First-principles data

According to revPBE, ordered W<sub>0.8</sub>Mo<sub>0.2</sub>N in Cm (external pressure of 8 GPa) has a density of states N(E) averaged over approximately E<sub>F</sub> ± 0.2 eV of 0.529 states/eV per atom.
At the PBE level, Fe<sub>3</sub>CoPdNi intermetallic in P4mm shows a density of states N(E) averaged over approximately E<sub>F</sub> ± 0.2 eV of 1.121 states/eV per atom, a spin polarisation in the vicinity of the Fermi level of -73.54 % and a highest spin moment of any atom of 2.914 μ_B.
According to rVV10, RuIr5 in C2/m (-1.2% uniaxial strain along [001]) has a density of states N(E) averaged over approximately E<sub>F</sub> ± 0.2 eV of 0.849 states/eV per atom.
According to PBE, LuOs<sub>3</sub>B<sub>2</sub> (lutetium osmium boride) in P6/mmm (-1.6% equibiaxial strain in (10-10)) has a density of states N(E) averaged over approximately E<sub>F</sub> ± 0.2 eV of 0.516 states/eV per atom, an energy difference ΔE with respect to the unstrained lattice of 8.851 meV atom⁻¹ and an average in-plane normal stress (+ tensile, − compressive) of -7.304 GPa.
According to PBE, Hf<sub>2</sub>TiTaN<sub>4</sub> (hafnium titanium tantalum nitride) in P2/m (constrained to the Hf<sub>2</sub>TiVN<sub>4</sub> lattice) has a density of states N(E) averaged over approximately E<sub>F</sub> ± 0.2 eV of 0.371 states/eV per atom.
At the PBE level, MoRu<sub>3</sub> intermetallic in Imm2 (+1.5% axial strain in the [001] direction) shows a density of states N(E) averaged over approximately E<sub>F</sub> ± 0.2 eV of 0.856 states/eV per atom and an average v<sub>F</sub> of 4.893 10⁵ m/s.
At the r2SCAN level, PbRuO<sub>3</sub> (lead ruthenium oxide) in Pm-3m shows a density of states N(E) averaged over approximately E<sub>F</sub> ± 0.2 eV of 0.270 states/eV per atom, a spin polarisation in the vicinity of the Fermi level of -48.10 % and a highest spin moment of any atom of 1.517 μ_B.
According to PBEsol, W<sub>2</sub>CuAl<sub>5</sub> intermetallic in P4/mmm has a density of states N(E) averaged over approximately E<sub>F</sub> ± 0.2 eV of 0.119 states/eV per atom.
At the LDA (VWN) level, TiTa<sub>2</sub>NbC<sub>4</sub> (titanium tantalum niobium carbide) in C2/m shows a density of states N(E) averaged over approximately E<sub>F</sub> ± 0.2 eV of 0.333 states/eV per atom.
At the LDA level, MgGa5 in P-6m2 shows a density of states N(E) averaged over approximately E<sub>F</sub> ± 0.2 eV of 0.395 states/eV per atom.
According to LDA, GeSi<sub>3</sub>C<sub>3</sub>Sn in P3m1 ((11-20)-plane biaxial strain: +2.4%, cell clamped out of plane) has a density of states N(E) averaged over approximately E<sub>F</sub> ± 0.2 eV of 0.140 states/eV per atom, an energy difference ΔE with respect to the unstrained lattice of 17.96 meV atom⁻¹ and an average in-plane normal stress (+ tensile, − compressive) of 8.404 GPa.
According to PBE, KSrNb<sub>2</sub>O<sub>6</sub> (potassium strontium niobium oxide) in P4/mmm has a density of states N(E) averaged over approximately E<sub>F</sub> ± 0.2 eV of 0.184 states/eV per atom.